First-principles data

| compound | system | method | remark | result |
|---|---|---|---|---|
| earliest first-order saddle point in the aqueous hydrolysis of the Si-Si linkage of Si(OH)3-SiH2SiH3, a cluster representing silicon | 3 further explicit waters, in pure water, associative path; at this point: Si-O forms | ωB97M-V/SMD//B3LYP-D4 | - | Si-Si WBO (bond to leaving group) 0.89; partial charge on the central Si from IAO population analysis 1.54 e; IAO-derived partial atomic charge on the Si being displaced 0.11 e; WBI(Si–O, forming) 0.20 |
| the transition state in the aqueous cleavage of the Si-Si bond of SiH(SiH3)2-SiH3 (a cluster model of silicon) by water | 1 further explicit water, in pure water, direct path with no adduct; at this point: Si-O forms, Si-Si breaks and H transfer | ωB97M-V/SMD//B3LYP-D4 | a structure keeps a stray imaginary mode | Si-Si WBO (bond to leaving group) 0.27; partial charge on the central Si from IAO population analysis 0.52 e; IAO-derived partial atomic charge on the Si being displaced -0.18 e; WBI(Si–O, forming) 0.54 |
| first intermediate in the aqueous cleavage of the Si-Si bond of SiF-Si at a corner of a ten-atom cage cut from silicon and capped with H, as on a (111) face (a cluster model of silicon) by water (helped by NH3) | 3 further explicit waters, etchant at 1 mol/L, associative path; at this point: adduct | ωB97M-V/SMD//B3LYP-D4 | - | Si-Si WBO (bond to leaving group) 0.91; partial charge on the central Si from IAO population analysis 0.82 e; IAO-derived partial atomic charge on the Si being displaced 0.14 e; WBI of the newly formed Si–O bond 0.68 |
| transition state in the aqueous oxidation of the Si-Si bond of SiH3-SiH3 (a cluster model of silicon) by H2O2 | no further explicit waters, etchant at 1 mol/L, one-step oxidation; at this point: 2 Si-O bonds form, Si-Si breaks and O-O breaks | ωB97M-V/SMD//B3LYP-D4 | - | Si-Si WBO (bond to leaving group) 0.94; partial charge on the central Si from IAO population analysis 0.49 e; IAO-derived partial atomic charge on the Si being displaced 0.36 e; WBI(Si–O, forming) 0.25 |
| intermediate in the aqueous cleavage of the Si-Si bond of SiF3-SiH2OH (a cluster model of silicon) by HF | 3 further explicit waters, etchant at 1 mol/L, associative path; at this point: adduct | ωB97M-V/SMD//B3LYP-D4 | - | Si-Si WBO (bond to leaving group) 0.82; partial charge on the central Si from IAO population analysis 1.69 e; IAO-derived partial atomic charge on the Si being displaced 0.65 e; WBI of the newly formed Si–O bond 0.29 |
| intermediate in the aqueous cleavage of the Si-Si bond of SiH(OSiH3)2-SiH3 (a cluster model of silicon's native oxide) by water (helped by H3PO4) | 3 further explicit waters, etchant at 1 mol/L, associative path; at this point: adduct | ωB97M-V/SMD//B3LYP-D4 | - | Si-Si WBO (bond to leaving group) 0.91; partial charge on the central Si from IAO population analysis 1.20 e; IAO-derived partial atomic charge on the Si being displaced 0.30 e |
| second intermediate in the aqueous cleavage of the Si-Si bond of SiF2-Si on an edge of a ten-atom cage cut from silicon and capped with H, as on a (100) face (a cluster model of silicon) by HF with H3O⁺ | 3 further explicit waters, etchant at 1 mol/L, its parts already together, associative path; at this point: with the bond broken and a new group on the center | ωB97M-V/SMD//B3LYP-D4 | - | Si-Si WBO (bond to leaving group) 0.06; partial charge on the central Si from IAO population analysis 1.67 e; IAO-derived partial atomic charge on the Si being displaced -0.40 e |
| aqueous SiF3-SiH2BH3⁻ | before any attack on the bond shown by the dash | ωB97M-V/SMD//B3LYP-D4 | continuum solvation is poor at so high a charge | Si-Si WBO (bond to leaving group) 0.93; partial charge on the central Si from IAO population analysis 1.64 e; IAO-derived partial atomic charge on the Si being displaced 0.29 e; HOMO energy -9.076 eV; energy of the lowest unoccupied molecular orbital (which may be diffuse) 0.891 eV |
| first transition state in the aqueous cleavage of the Si-Si bond of SiH2-Si on an edge of a ten-atom cage cut from silicon and capped with H, as on a (100) face (a cluster model of silicon) by NH2O⁻ | 3 further explicit waters, etchant at 1 mol/L, associative path; at this point: Si-O forms | ωB97M-V/SMD//B3LYP-D4 | - | Si-Si WBO (bond to leaving group) 0.98; partial charge on the central Si from IAO population analysis 0.30 e; IAO-derived partial atomic charge on the Si being displaced 0.04 e; WBI(Si–O, forming) 0.14 |
| intermediate in the aqueous oxidation of the Si-Si bond of SiF3-SiH3 (a cluster model of silicon) by peracetic acid with HF | 3 further explicit waters, etchant at 1 mol/L, its parts already together, multistep oxidation; at this point: adduct | ωB97M-V/SMD//B3LYP-D4 | - | Si-Si WBO (bond to leaving group) 0.87; partial charge on the central Si from IAO population analysis 1.65 e; IAO-derived partial atomic charge on the Si being displaced 0.29 e; WBI of the newly formed Si–O bond 0.48 |
| the intermediate in the aqueous oxidation of the Si-Si bond of SiF-Si at a corner of a ten-atom cage cut from silicon and capped with H, as on a (111) face (a cluster model of silicon) by HO2⁻ | 3 further explicit waters, etchant at 1 mol/L, multistep oxidation; at this point: with the bond whole | ωB97M-V/SMD//B3LYP-D4 | - | Si-Si WBO (bond to leaving group) 0.93; partial charge on the central Si from IAO population analysis 0.49 e; IAO-derived partial atomic charge on the Si being displaced 0.51 e |
| second transition state in the aqueous cleavage of the Si-Si bond of SiHF2-SiH3 (a cluster model of silicon) by acid hydrolysis with H3O⁺ | 3 further explicit waters, etchant at 1 mol/L, associative path; at this point: Si-Si breaks and H transfer | ωB97M-V/SMD//B3LYP-D4 | - | Si-Si WBO (bond to leaving group) 0.37; partial charge on the central Si from IAO population analysis 1.65 e; IAO-derived partial atomic charge on the Si being displaced -0.13 e |
| seventh transition state in the aqueous oxidation of the Si-Si bond of SiF3-SiF3 (a cluster model of silicon) by H2O2 | 3 further explicit waters, etchant at 1 mol/L, multistep oxidation; at this point: 2 Si-O bonds form, Si-Si breaks, O-O breaks and H transfer | ωB97M-V/SMD//B3LYP-D4 | - | Si-Si WBO (bond to leaving group) 0.53; partial charge on the central Si from IAO population analysis 1.79 e; IAO-derived partial atomic charge on the Si being displaced 1.56 e |
| second transition state in the aqueous oxidation of the Si-Si bond of SiH3-SiH3 (a cluster model of silicon) by H2O2 | 2 further explicit waters, etchant at 1 mol/L, multistep oxidation; at this point: Si-O forms, Si-Si breaks and O-O breaks | ωB97M-V/SMD//B3LYP-D4 | - | Si-Si WBO (bond to leaving group) 0.84; partial charge on the central Si from IAO population analysis 0.33 e; IAO-derived partial atomic charge on the Si being displaced 0.60 e; WBI(Si–O, forming) 0.12 |
| first transition state in the aqueous oxidation of the Si-Si bond of SiH(OSiH3)(SiH3)-SiH3 (a cluster model of silicon's native oxide) by H2O2 with F⁻ | 3 further explicit waters, etchant at 1 mol/L, its parts already together, multistep oxidation; at this point: Si-O forms and H transfer | ωB97M-V/SMD//B3LYP-D4 | - | Si-Si WBO (bond to leaving group) 0.94; partial charge on the central Si from IAO population analysis 0.68 e; IAO-derived partial atomic charge on the Si being displaced 0.34 e; WBI(Si–O, forming) 0.28 |
| first transition state in the aqueous cleavage of the Si-Si bond of SiF3-Si(GeH3)3 (a cluster model of SiGe) by water | 3 further explicit waters, in pure water, associative path; at this point: Si-O forms and H transfer | ωB97M-V/SMD//B3LYP-D4 | - | Si-Si WBO (bond to leaving group) 0.88; partial charge on the central Si from IAO population analysis 1.70 e; IAO-derived partial atomic charge on the Si being displaced -0.14 e; WBI(Si–O, forming) 0.25 |
| first intermediate in the aqueous oxidation of the Si-Si bond of SiH3-SiH3 (a cluster model of silicon) by HO2⁻ | no further explicit waters, etchant at 1 mol/L, multistep oxidation; at this point: with the bond whole | ωB97M-V/SMD//B3LYP-D4 | - | Si-Si WBO (bond to leaving group) 0.91; partial charge on the central Si from IAO population analysis 0.30 e; IAO-derived partial atomic charge on the Si being displaced 0.57 e |
| first transition state in the aqueous cleavage of the Si-Si bond of SiH-Si at a corner of a ten-atom cage cut from silicon and capped with H, as on a (111) face (a cluster model of silicon) by water (helped by H3PO4) | 3 further explicit waters, etchant at 1 mol/L, associative path; at this point: Si-O forms and H transfer | ωB97M-V/SMD//B3LYP-D4 | - | Si-Si WBO (bond to leaving group) 0.96; partial charge on the central Si from IAO population analysis 0.55 e; IAO-derived partial atomic charge on the Si being displaced 0.20 e; WBI(Si–O, forming) 0.52 |
| first intermediate in the aqueous oxidation of the Si-Si bond of SiF3-SiH2F (a cluster model of silicon) by H2O2 | 3 further explicit waters, etchant at 1 mol/L, multistep oxidation; at this point: with the bond whole | ωB97M-V/SMD//B3LYP-D4 | - | Si-Si WBO (bond to leaving group) 0.89; partial charge on the central Si from IAO population analysis 1.64 e; IAO-derived partial atomic charge on the Si being displaced 0.87 e |
| first transition state in the aqueous cleavage of the Si-Si bond of SiH2(NH2)-SiH3 (a cluster model of silicon-rich nitride) by OH⁻ | 3 further explicit waters, etchant at 1 mol/L, associative path; at this point: Si-O forms and H transfer | ωB97M-V/SMD//B3LYP-D4 | - | Si-Si WBO (bond to leaving group) 0.98; partial charge on the central Si from IAO population analysis 0.77 e; IAO-derived partial atomic charge on the Si being displaced 0.36 e; WBI(Si–O, forming) 0.04 |
| third transition state in the aqueous oxidation of the Si-Si bond of Si(SiH3)(OH)2-SiH3 (a cluster model of silicon) by H2O2 | 2 further explicit waters, etchant at 1 mol/L, multistep oxidation; at this point: Si-O forms, Si-Si breaks, O-O breaks and H transfer | ωB97M-V/SMD//B3LYP-D4 | - | Si-Si WBO (bond to leaving group) 0.69; partial charge on the central Si from IAO population analysis 1.19 e; IAO-derived partial atomic charge on the Si being displaced 0.29 e |
| first transition state in the aqueous cleavage of the Si-Si bond of Si(OH)F-Si on an edge of a ten-atom cage cut from silicon and capped with H, as on a (100) face (a cluster model of silicon) by acid hydrolysis with H3O⁺ | 3 further explicit waters, etchant at 1 mol/L, associative path; at this point: Si-O forms | ωB97M-V/SMD//B3LYP-D4 | - | Si-Si WBO (bond to leaving group) 0.94; partial charge on the central Si from IAO population analysis 1.13 e; IAO-derived partial atomic charge on the Si being displaced 0.00 e; WBI(Si–O, forming) 0.09 |